Compound, Space group, Case, Functional, Remark, Effective mass of electrons [m_e]
Mg₃Cd₂S₃Se₂, "Imm2, No. 44", -, r²SCAN, -, 0.22
ZnPtC₄N₄, "P4₂/mcm, No. 132", under 3 GPa pressure, r²SCAN, -, 1.58
MgCaGe₂P₄, "I4̄, No. 82", using the CaMgSi₂P₄ cell parameters, GGA-PBEsol, -, 0.22
Zn₂Mg₂HgSeTe₄, "Cm, No. 8", "(010) biaxial strain, ε = -1%", GGA-PBEsol, -, 0.07
C₆H₈B₂Se₄, "P1̄, No. 2", -, r2SCAN+rVV10, -, 2.30
strontium stannate (SrSnO₃), "Imma, No. 74", "+2% (100) biaxial strain, out-of-plane dimension fixed", GGA-PBEsol, -, 0.34
Ba2Pd2TeSeO12, C2, -, GGA-PBEsol, -, 1.42
C₂H₆I₅SeTa, "Cmc2₁, No. 36", -, DFT-LDA, doubtful, 1.68
Ba3SrGe2O8, Amm2, -, BEEF-vdW, -, 0.43
ZrAg₂MgSe₄, "I4̄, No. 82", "(001) biaxial strain, ε = +3.6%", HSE, -, 0.72
r-BN, R3m, -, r2SCAN+rVV10, -, 0.49
silicon diselenide (SiSe₂), "C2/c, No. 15", -, HSE, -, 0.45
GaBiTeO₆, "P312, No. 149", -, GGA-PBEsol, -, 0.51
tristrontium tungstate (Sr₃WO₆), "C2/m, No. 12", "(010) biaxial strain, ε = +1%", GGA-PBEsol, -, 0.93
NiLaBaSbO₆, "Cm, No. 8", under 2 GPa pressure, r²SCAN, doubtful, 1.07
C₇H₆N₄Te₃, "P1̄, No. 2", -, AK13, doubtful, 1.79
LiVRhTl, F-43m, -, DFT-LDA, -, 0.58
AlAsSiS, "P3m1, No. 156", "(0001) biaxial strain, ε = -0.5%", optB88-vdW, -, 0.56
C₈H₉NOS, "P1̄, No. 2", under 1.5 GPa pressure, rVV10, doubtful, 2.85
ScN, P42/mnm, on the lattice of GaN, GGA-PBEsol, -, 0.48
C₈H₉N₃O₂Se₂, "P1̄, No. 2", -, HSE06+D3(BJ), doubtful, 6.36
Ga₄CaO₇, "C2/c, No. 15", +1% [010] uniaxial strain, r²SCAN, -, 0.36
SOI₂, "P2₁/m, No. 11", -, v2-sregTM, -, 1.00
BiMgKBr₆, "P312, No. 149", under 3 GPa pressure, GGA-PBEsol, -, 0.65